DFT results

orthorhombic Zr3GeO8 in #25 by PBEsol → enthalpy of formation -3.00 eV per atom
CuIn in P3m1 by LDA (remark: doubtful: it includes the strain energy of another functional's geometry) → enthalpy of formation 0.22 eV per atom
triclinic CrMoSr2O6 in #2 by PBE+U → enthalpy of formation -2.73 eV per atom
rhombohedral SnMgN2 in #160 by LDA (remark: doubtful) → enthalpy of formation -0.47 eV per atom
rhombohedral Ag5NI2 in #166 by r2SCAN → enthalpy of formation 0.29 eV per atom
w-BN by PET-MAD-S 1.6 (machine-learned potential) → enthalpy of formation -1.34 eV per atom; vs observed: formation enthalpy -262 kJ/mol (w-BN (wurtzitic), 298 K, derived from measured w-BN to h-BN transformation enthalpy, differential scanning calorimetry)
FeMn2CSn in P4/mmm by SevenNet-0 (machine-learned potential) → enthalpy of formation -0.06 eV per atom
monoclinic ordered Zr0.5Ti0.5PdSi2 in #6 by SCAN (remark: doubtful: it includes the strain energy of another functional's geometry) → enthalpy of formation -0.54 eV per atom
Zr6AlSiC4 in P-6m2 by PBE → enthalpy of formation -0.84 eV per atom
In3Sc3B2N8 in P3m1 by MACE-MPA-0 (machine-learned potential) → enthalpy of formation -0.44 eV per atom
tetragonal MnNiSb in #119 by PBE (remark: not the ground state) → enthalpy of formation -0.15 eV per atom
Pb2HfTiO6 in P4/mmm by PBEsol → enthalpy of formation -2.48 eV per atom
tetragonal Al2TiLaO6 in #121 by LDA (remark: doubtful: it includes the strain energy of another functional's geometry) → enthalpy of formation -3.27 eV per atom
tetragonal GeBi2Te4 in #119 by PBE → enthalpy of formation -0.05 eV per atom; vs observed: GeBi2Te4 (R-3m): formation enthalpy -114 kJ/mol, or -0.169 eV/atom
trigonal ordered Mg0.125Cd0.875O in #156 by PBE+D3(BJ) (remark: doubtful: it includes the strain energy of another functional's geometry) → enthalpy of formation -1.25 eV per atom
orthorhombic Zr2ScKO6 in #38 by PBEsol → enthalpy of formation -3.13 eV per atom